VHfSi$_2$C$_4$ (P3m1, No. 156) by DFT-PBEsol (remark: without LO-TO splitting) → top optical phonon 874 cm⁻¹
NbNi4Ga (C2/m), +2% biaxial strain in the (010) plane by DFT-HSE06 (remark: doubtful: it relaxed to a cell whose proportions differ from the given one's by over 8%) → volume 12.3 Å³ per atom
AgBO$_2$ (C2/m, No. 12) by HSE12s (remark: without LO-TO splitting) → top optical phonon 1286 cm⁻¹
Pb$_3$GeSSe$_3$ (Cm, No. 8), same cell size and shape as Pb$_3$SnSSe$_3$ by PET-MAD-S 1.6 (machine-learned potential) → lowest optical phonon at the zone centre (negative if imaginary) -51.54 cm⁻¹
LaFBrI (R3m, No. 160) by SevenNet-l3i5+D3(BJ) (machine-learned potential) (remark: without LO-TO splitting) → top optical phonon 261 cm⁻¹
SrAuPtSi2 (I-4m2) by r2SCAN+SOC → calculated band gap 0.00 eV
CaIn2S3O (Cm) by DFT-PBEsol → static permittivity 15.5
MoMgN$_2$ (P6$_3$/mmc, No. 194), +4.5% biaxial strain parallel to (10$\bar{1}$0), zero out-of-plane strain by DFT-r2SCAN (remark: without LO-TO splitting) → top optical phonon 717 cm⁻¹
Hf2ZrTiN4 (Pmm2) by DFT-HSE06 → calculated band gap 0.00 eV
FePt2Ni (P4/mmm), -0.75% uniaxial strain along [001] by DFT-r2SCAN → lowest optical phonon at the zone centre (negative if imaginary) 103.8 cm⁻¹
YZrCu2 (Amm2) by DFT-PBEsol (remark: without LO-TO splitting) → top optical phonon 203 cm⁻¹
AgCaI$_5$Br (P1, No. 1) by DFT-PBEsol → bulk modulus 17 GPa
NiCu (Pm-3m) by r2SCAN+rVV10 → net moment 0.13 μB per atom
CoMn (Pmma, No. 51), (001)-plane biaxial strain: +0.5% by HSEsol → calculated band gap 0.00 eV
smithsonite (ZnCO$_3$) (R$\bar{3}$c, No. 167), pressure: 3 GPa by DFT-HSE06 → calculated band gap 5.89 eV
Lu2AsBi (R-3m) by OFR2 → volume 25.4 Å³ per atom
Zn$_3$BeTe$_4$ (P$\bar{4}$3m, No. 215), (111)-plane biaxial strain: +1.5% by DFT-HSE06 → calculated band gap 2.49 eV
Al$_5$CoZr (P4/mmm, No. 123) by r2SCAN+rVV10 (remark: doubtful: it includes the strain energy of another functional's geometry) → energy of formation -0.50 eV per atom
ordered Ga$_{0.6}$Al$_{0.4}$P$_{0.4}$Sb$_{0.6}$ (R3m, No. 160) by DFT-PBEsol → energy of formation -0.22 eV per atom
GaZnSbTe (R3m, No. 160) by DFT-HSE06 → calculated band gap 1.23 eV
AuRbCsF$_6$ (Cm, No. 8), (010)-plane biaxial strain: +1% by PET-MAD-S 1.6 (machine-learned potential) (remark: without LO-TO splitting) → top optical phonon 576 cm⁻¹
L12 FePd3 (Pm-3m), +1.5% biaxial strain in the (110) plane by SevenNet-l3i5 (machine-learned potential) → lowest optical phonon at the zone centre (negative if imaginary) 102.8 cm⁻¹
NaScTi2O6 (R3) by PBEsol+U → calculated band gap 3.56 eV
ordered Mg$_{0.5}$Zn$_{0.5}$ThN$_2$ (Pmm2, No. 25) by PET-OMat-S+D3(BJ) (machine-learned potential) → transverse speed of sound in a polycrystal 2.471 km/s, elastic Debye temperature 329.7 K
Ta$_2$Se (P4/nmm, No. 129), (001)-plane biaxial strain: +2% by r2SCAN+D3(BJ) (remark: without LO-TO splitting) → top optical phonon 222 cm⁻¹
PbZnCs$_2$Cl$_6$ (Fm$\bar{3}$m, No. 225) by PBEsol+D3(BJ) (remark: doubtful: it includes the strain energy of another functional's geometry) → energy of formation -1.78 eV per atom
Cu2VS4 (P-42m) by rVV10 → volume 21.0 Å³ per atom
W$_4$V$_3$NbZr$_4$ (P2/m, No. 10) by r2SCAN+SOC → density of states within about 0.4 eV of the Fermi level 1.110 states/eV per atom
Ti2SiO (R3m) by RPA@r2SCAN → energy of formation -1.41 eV per atom
CaSnF6 (P312) by DFT (LDA) → lowest optical phonon at the zone centre (negative if imaginary) 71.58 cm⁻¹, mean electronic relative permittivity 2.212, long-wavelength refractive index (mean over directions) 1.487, birefringence (extraordinary less ordinary index) 0.024
CaZn2PCl3 (Pm), on the lattice of CaZn2PBr3 by DFT-PBEsol → lowest optical phonon at the zone centre (negative if imaginary) 36.37 cm⁻¹
BiBaLi$_2$P (I4mm, No. 107) by DFT-r2SCAN → volume 24.4 Å³ per atom